First-principles data

r2SCAN meta-GGA gives BaGe7P12 (R-3) (at 600 K) a lattice thermal conductivity of 1.8 W/(m K), an isotopically pure lattice thermal conductivity of 1.8 W/(m K), a lattice thermal conductivity in 100 nm grains of 1.4 W/(m K), a lattice thermal diffusivity of 1.0 mm²/s, an isochoric heat capacity of 1.83 MJ/(m³ K) and a heat capacity weighted anharmonic linewidth percent of frequency of 2.3.
r2SCAN meta-GGA gives rhombohedral perovskite BiAlO₃ (T = 300 K) a lattice thermal conductivity of 4.7 W/(m K), an isotopically pure lattice thermal conductivity of 4.7 W/(m K), a lattice thermal conductivity in 100 nm grains of 3.2 W/(m K), a lattice thermal diffusivity of 1.7 mm²/s, an isochoric heat capacity of 2.84 MJ/(m³ K) and a heat capacity weighted anharmonic linewidth percent of frequency of 3.7.
r2SCAN meta-GGA gives tetragonal TbBi₂O₄I (P4/mmm, tetragonal) (T = 300 K) a lattice thermal conductivity of 5.8 W/(m K), an isotopically pure lattice thermal conductivity of 5.8 W/(m K), a lattice thermal conductivity in 100 nm grains of 4.3 W/(m K), a lattice thermal diffusivity of 3.0 mm²/s, an isochoric heat capacity of 1.93 MJ/(m³ K) and a heat capacity weighted anharmonic linewidth percent of frequency of 2.9.
r2SCAN meta-GGA predicts that BaBiSbO6 (P-31c) (at 600 K) has a lattice thermal conductivity of 2.4 W/(m K), an isotopically pure lattice thermal conductivity of 2.4 W/(m K), a lattice thermal conductivity in 100 nm grains of 2.0 W/(m K), a lattice thermal diffusivity of 1.0 mm²/s, an isochoric heat capacity of 2.32 MJ/(m³ K) and a heat capacity weighted anharmonic linewidth percent of frequency of 2.7.
r²SCAN+U gives monoclinic LiFeP₂O₇ (lithium iron(III) pyrophosphate) (P2₁, monoclinic) (T = 300 K) a lattice thermal conductivity (a) of 4.5 W/(m K), a lattice thermal conductivity (b) of 3.7 W/(m K) and a lattice thermal conductivity (c) of 4.0 W/(m K).
r²SCAN+rVV10 predicts that orthorhombic CsIn₇S₉ (Pmmn, orthorhombic) (T = 600 K) has a lattice thermal conductivity (a) of 1.0 W/(m K), a lattice thermal conductivity (b) of 0.38 W/(m K) and a lattice thermal conductivity (c) of 0.56 W/(m K).
r²SCAN+rVV10 predicts that monoclinic PtSeS (P2₁/m, monoclinic) (T = 300 K) has a lattice thermal conductivity of 49 W/(m K), an isotopically pure lattice thermal conductivity of 52 W/(m K), a lattice thermal conductivity in 100 nm grains of 20 W/(m K), a lattice thermal diffusivity of 26 mm²/s, an isochoric heat capacity of 1.88 MJ/(m³ K) and a heat capacity weighted anharmonic linewidth percent of frequency of 0.28.
r2SCAN meta-GGA predicts that orthorhombic PdGeS (Pca2₁, orthorhombic) (T = 300 K) has a lattice thermal conductivity (a) of 18 W/(m K), a lattice thermal conductivity (b) of 15 W/(m K) and a lattice thermal conductivity (c) of 20 W/(m K).